First-principles data

PET-MAD-S 1.6+D3(BJ) (machine-learned potential) predicts that Ga3AlN4 (P-43m) ((001) biaxial strain, ε = +0.8%) has a volume per atom of 11.1 A^3/atom.